| Crystal | Symmetry | Case | Method | Remark | Result |
|---|---|---|---|---|---|
| amorphous Si3N4 with 4.3 NH2 and 4.3 NH per nm² | - | reaction Mo(CO)6 → Mo(CO)5* + CO at a full inhibitor layer of butanal (bound by butanal → C4H8O*; 0.9 per nm²), 1.16 nm² cell | HSE06-D3(BJ)//r2SCAN+rVV10 | not checked against measurements; its edge-sharing tetrahedra may be unusually reactive; one patch of a glass that a learned potential made; the slab has a lower form | ΔE‡ relative to the separated reactants 0.52 eV; Ea from the adsorbed state 1.21 eV; ΔETS = ETS(with inhibitor) − ETS(without inhibitor), best site on each surface 0.03 eV; final-state energy with products adsorbed, relative to reactants at infinite separation -0.17 eV; net reaction energy with reactants and products at infinite separation 0.00 eV |
| gas-phase reaction TiEt4 + HF → TiEt3F + C2H6 | - | - | ωB97M(2)//ωB97M-V | not checked against measurements; the reactants first form a complex; the barrier from the reactants' complex may be much higher | one-step enthalpic barrier at 298 K, measured from the isolated reactants -13.2 kJ/mol |
| Cu₂O(100) model of Cu native oxide with 5.6 bridging OH nm⁻² compared with amorphous SiO₂ with 4.1 OH nm⁻² | - | initial uptake of bis(cyclopentadienyl)cobalt with no inhibitor, precursor pressure of 10 Pa | transition-state theory on optB88-vdW//r2SCAN+rVV10 (no better than guessing on published processes) | r2SCAN+rVV10 missed its lab check on sticking probabilities; first steps on ideal surfaces, not a film's selectivity; one patch of a glass that a learned potential made; the slab has a lower form; this approach missed its lab check on selectivity | log10 of the uptake rate on oxidised Cu over that on SiO₂ at 150 °C -3.5; log10 of the uptake rate on oxidised Cu over that on SiO₂ at 250 °C -4.0; log10 of the uptake rate on oxidised Cu over that on SiO₂ at 350 °C -4.3 |
| V_O defect in the interface region of a-HfO₂ on a-InGaZnO₄ | - | 5.6 Å into the amorphous HfO2 from interface 2, total charge +2, reaction: H in the O vacancy + H on a nearby anion → the vacancy + H2 | HISS | one path at one site in one model; the H2 is bound to the site; an end point may not be fully relaxed; may include a change elsewhere in the stack; more than one step, with one saddle converged; the reactants have a lower arrangement; not checked against measurements | Ea (forward) 0.14 eV |
| In-Ga-O in the amorphous phase (In:Ga at. ratio 1:2) | - | O atom (bonded to 1 In and 2 Ga at 1.80 to 2.13 Å), defect-free quenched configuration #2 | LAK on r2SCAN geometries | such values missed their lab check; a learned potential made the glass | ¹⁷O quadrupolar coupling constant C_Q 5.51 MHz |
| amorphous Ga₂O₃ | - | O atom (bonded to 3 Ga at 1.86 to 1.99 Å), defect-free quenched configuration #4 | LAK on r2SCAN geometries | such values missed their lab check; a learned potential made the glass | ¹⁷O quadrupolar coupling constant C_Q 5.13 MHz |
| single K atom on free-standing ML 1T-PtSe₂ with a top-bottom Se vacancy pair at the shortest possible separation | - | - | rev-vdW-DF2 on r2SCAN+rVV10 geometries | the same calculation in r2SCAN+rVV10 missed its lab check | binding strength at the deepest site, measured from the isolated atom (positive if bound) 2.80 eV; ETS (through-sheet penetration, free atom = 0) -0.29 eV; ΔE_min (ref. adatom on pristine sheet) -1.02 eV; transition-state energy for passing through the sheet, relative to an adatom on the pristine sheet 1.50 eV |
| amorphous InGaZnO₄ | - | O atom (bonded to 2 In, 1 Ga and 1 Zn at 1.93 to 2.34 Å), defect-free quenched configuration #1 | HSE06 on r2SCAN geometries | such values missed their lab check; a learned potential made the glass | ¹⁷O quadrupolar coupling constant C_Q 4.95 MHz |
| 4H-carborundum | - | cobalt replacing silicon (CoSi), 4H polytype, charge 0, spin 1/2, on the hexagonal site of Si, about Cs symmetry, nucleus: Co with 4 C at 1.92 to 1.96 Å, part of the defect and with the most spin | PBEsol on HSE06 geometries | not checked against measurements; may be spin-contaminated | quadrupolar coupling constant CQ of ⁵⁹Co -96.8 MHz |
| dried a-SiO₂ slab with a free OH coverage of 1.4 nm⁻² and strained Si exposed at the surface | - | surface Si atom (bonded to 4 O, and to C of the adsorbate; 1.5 Å below the adsorbate-free surface's top heavy atom) beside intact adsorbed 1,3-dimethylimidazol-2-ylidene, θ = 0.69 nm⁻² | r2SCAN on r2SCAN+rVV10 geometries | one small patch, and a learned potential made the glass; the surface is metastable, as it has a lower form | net Bader charge of the silicon atom in the ground state 3.18 e; Bader charge on Si in the core-hole state, including the charge of the hole 3.16 e |
| ordered Ge₀.₂₅Si₀.₇₅ | P4̄m2, no. 115 | gallium replacing silicon (GaSi), at the 2g position of the ordered alloy, a site surrounded by 2 Si and 2 Ge atoms at 2.38 Å on average, under growth where the defect forms most readily, with Ga and Si chemical potentials of 0 and 0 eV relative to their elemental values | r2SCAN with HSE06 band edges + a hydrogenic model with r2SCAN's band mass | not checked against measurements | ΔEf(q = 0) with the Fermi energy at the VBM 0.78 eV |
| α-Al2O3 | R-3c | Pb on Al's site, charge +1, no free-carrier scattering, averaged over directions | r2SCAN + T-matrix and Boltzmann transport | this method missed its lab check on dopants that give free carriers; the defect's scattering is probably a little low; may not be converged in the phonon mesh | lattice heat conductivity for 1 × 10¹⁷ defects per cubic centimetre at room temperature 39.5 W/(m·K); κ_lat(300 K) at a defect concentration of 1×10¹⁸ cm⁻³ 39.0 W/(m·K); lattice thermal conductivity κl (300 K, 1e19 defects/cm³) 36.0 W/(m·K); κ_latt(300 K) at a defect concentration of 1×10²⁰ cm⁻³ 25.8 W/(m·K); phonon heat conductivity for 1 × 10²¹ defects per cubic centimeter at room temperature 10.3 W/(m·K) |
| ferroelectric Pca2_1 HfO₂(001) film sandwiched between Re(0001) electrodes under short-circuit conditions | - | 8 cation planes thick, hcp Re strained to fit the film, abrupt single-domain model, polarization counted from cubic fluorite, at the interface that the polarization points away from | r2SCAN+rVV10 | not checked against measurements; the electrode is strained by up to 5.3% | number of contacts per unit area between film O and electrode Re atoms 22.9 per nm²; smallest interatomic separation between film-side O and electrode-side Re 2.13 Å; mean contact distance d(O_film–Re_electrode) 2.18 Å; number of contacts per unit area between film Hf and electrode Re atoms 26.7 per nm²; smallest interatomic separation between film-side Hf and electrode-side Re 2.90 Å; mean contact distance d(Hf_film–Re_electrode) 3.39 Å |
| adsorbate-free W (110) facet | - | C atom (bonded to H and 2 N, and to 2 W of the surface) of intact adsorbed 1,2,4-triazole, θ = 0.88 nm⁻² | RPBE ΔSCF on r2SCAN+rVV10 geometries | not checked against measurements | core-level C 1s binding-energy shift (relative to C bonded to H and 2 N in gaseous triazole, 1.32 and 1.34 Å from its heavy neighbours, after adding the adsorbate-free surface's work function) -1.93 eV |
| AlN(101̄0) fully covered with Al-NH₂ and N-H groups (one NH₂ per top Al, one H per top N) | - | C atom (in C2H5Al; bonded to 3 H and C) of the adsorbed product of the step N-H* + N-AlEt2* → (N)2AlEt* + C2H6 (earlier: AlEt3 monomer binds at N-H and loses Et as C2H6), θ = 1.08 nm⁻² | r2SCAN on r2SCAN+rVV10 geometries | the product may have lower forms | net Bader charge of the carbon atom in the ground state 0.04 e; Bader charge on C in the core-hole state, including the charge of the hole -1.08 e; number of electrons gained by the adsorbate on core-hole formation from Bader analysis, which overestimates the charge transfer 0.11 |
| free pair of neutral titanium and iron atoms | - | titanium projectile, iron target at rest, energies in the laboratory system, classical scattering by the repulsive branch of the lowest state identified | scalar-relativistic r2SCAN | not checked against measurements | nuclear stopping power per unit atomic number density at 186 eV 256 eV Å²; nuclear stopping power per unit atomic number density at 557 eV 488 eV Å²; nuclear stopping power per unit atomic number density at 1857 eV 912 eV Å²; nuclear stopping power per unit atomic number density at 5571 eV 1380 eV Å² |